## layered hexagonal Al₀.₆₇Sc₀.₃₃N alloyed with Lu (2.08% of the cation sublattice), flat layers imposed, relaxed lattice parameters and positions (zero stress), one Al₃₁Sc₁₆LuN₄₈ SQS, no configurational averaging
r2SCAN+rVV10 results
effective coordination number of N: 4.6
mean bond length at N sites: 2.020 Å

## wurtzite GaN with Zn on 16.7% of the cation sites and Sn on 16.7% of the cation sites, stress-free, one quasi-random Ga32Zn8Sn8N48 cell
r2SCAN+rVV10 results
effective coordination number of N: 3.9
mean bond length at N sites: 1.978 Å

## wurtzite Al₀.₇₅Sc₀.₂₅N with substitutional Ca (4.17% of cations) and substitutional O (4.17% of anions), relaxed lattice parameters and positions (zero stress), one Al₃₄Sc₁₂Ca₂N₄₆O₂ SQS, no configurational averaging
r2SCAN+rVV10 results
effective coordination number of N: 3.7
mean bond length at N sites: 1.934 Å
effective coordination number of O: 3.2
mean bond length at O sites: 1.892 Å

## sphalerite-type GaN with Ca and Si occupying 8.33% and 8.33% of the cation sublattice, respectively, relaxed lattice parameters and positions (zero stress), one Ga₄₀Ca₄Si₄N₄₈ SQS, no configurational averaging
r2SCAN+rVV10 results
effective coordination number of N: 3.7
mean bond length at N sites: 1.929 Å

## sphalerite-structure Al₀.₇₅Sc₀.₂₅N:Ga (16.7 at.% of cations), relaxed lattice parameters and positions (zero stress), one Al₂₈Sc₁₂Ga₈N₄₈ SQS, no configurational averaging
r2SCAN+rVV10 results
effective coordination number of N: 3.9
mean bond length at N sites: 1.943 Å

## sphalerite-type GaN with Ca and Hf occupying 8.33% and 8.33% of the cation sublattice, respectively, relaxed lattice parameters and positions (zero stress), one Ga₄₀Ca₄Hf₄N₄₈ SQS, no configurational averaging
r2SCAN+rVV10 results
effective coordination number of N: 3.8
mean bond length at N sites: 1.969 Å

## rock-salt Ga₀.₇₅Sc₀.₂₅N doped with 12.5 at.% Y (cation basis), relaxed lattice parameters and positions (zero stress), one Ga₃₀Sc₁₂Y₆N₄₈ SQS, no configurational averaging
r2SCAN+rVV10 results
effective coordination number of N: 5.3
mean bond length at N sites: 2.154 Å

## wurtzite AlN with Ca on 16.7% of the cation sites and Zr on 16.7% of the cation sites, (0001) film at +1% biaxial strain, one quasi-random Al32Ca8Zr8N48 cell
r2SCAN+rVV10 results
effective coordination number of N: 3.5
mean bond length at N sites: 1.956 Å

## wurtzite Al₀.₇₅Sc₀.₂₅N with 16.7% La on the cation sublattice, relaxed lattice parameters and positions (zero stress), one Al₂₈Sc₁₂La₈N₄₈ SQS, no configurational averaging
r2SCAN+rVV10 results
effective coordination number of N: 3.4
mean bond length at N sites: 1.971 Å

## layered hexagonal Al₀.₇₅Sc₀.₂₅N alloyed with B (8.33% of the cation sublattice), flat layers imposed, epitaxially strained to the (0001) plane of the wurtzite phase at -1% biaxial strain, single Al₃₂Sc₁₂B₄N₄₈ SQS
r2SCAN+rVV10 results
effective coordination number of N: 3.0
mean bond length at N sites: 1.796 Å

## Hf-substituted Al₀.₇₅Sc₀.₂₅N in the rocksalt structure (cation-site occupancy: 6.25% Hf, 2.08% compensating vacancies), relaxed lattice parameters and positions (zero stress), one Al₃₂Sc₁₂Hf₃N₄₈ SQS, no configurational averaging
r2SCAN+rVV10 results
effective coordination number of N: 5.7
mean bond length at N sites: 2.089 Å

## layered hexagonal Al₀.₇₅Sc₀.₂₅N alloyed with B (4.17% of the cation sublattice), flat layers imposed, relaxed lattice parameters and positions (zero stress), one Al₃₄Sc₁₂B₂N₄₈ SQS, no configurational averaging
r2SCAN+rVV10 results
effective coordination number of N: 4.0
mean bond length at N sites: 1.938 Å

## wz-AlN:Zn,Ti with 8.33% Zn and 8.33% Ti as percentages of all cation sites, relaxed lattice parameters and positions (zero stress), one Al₄₀Zn₄Ti₄N₄₈ SQS, no configurational averaging
r2SCAN+rVV10 results
effective coordination number of N: 3.9
mean bond length at N sites: 1.900 Å

## rock-salt Al₀.₈₃Sc₀.₁₇N doped with 4.17 at.% La (cation basis), relaxed lattice parameters and positions (zero stress), one Al₃₈Sc₈La₂N₄₈ SQS, no configurational averaging
r2SCAN+rVV10 results
effective coordination number of N: 5.4
mean bond length at N sites: 2.060 Å

## layered hexagonal Al₀.₈₃Sc₀.₁₇N alloyed with Ga (16.7% of the cation sublattice), flat layers imposed, relaxed lattice parameters and positions (zero stress), one Al₃₂Sc₈Ga₈N₄₈ SQS, no configurational averaging
r2SCAN+rVV10 results
effective coordination number of N: 4.5
mean bond length at N sites: 1.984 Å

## zinc-blende Al₀.₆₇Sc₀.₃₃N doped with 12.5% Be on the cation sublattice and compensated by 4.17% vacancies on the N sublattice, relaxed lattice parameters and positions (zero stress), one Al₂₆Sc₁₆Be₆N₄₆ SQS, no configurational averaging
r2SCAN+rVV10 results
effective coordination number of N: 3.6
mean bond length at N sites: 1.907 Å